According to HSE06 ΔSCF on r2SCAN geometries, a Sb atom occupying a N lattice site (SbN) in β-silicon nitride (charge -2, on the N site with 3 Si at 1.73 to 1.74 Å, atom: N with 2 Si at 1.65 to 1.66 Å, 2.7 Å from the defect) (remark: such values missed their lab check) has a N 1s binding energy shift with respect to the corresponding site in the pristine bulk of -3.34 eV and a N 1s binding energy minus its site-averaged value in the defect-free lattice of -3.24 eV.

According to DFT-PBEsol, an isolated Cu adatom on Cu(111) with 0.25 ML of In substituted into the surface layer (remark: the same calculation in r2SCAN+rVV10 missed its lab check on metal adatoms; the added element's arrangement is assumed) has an atomic adsorption energy with respect to the isolated atom (negative means binding) of -3.287 eV.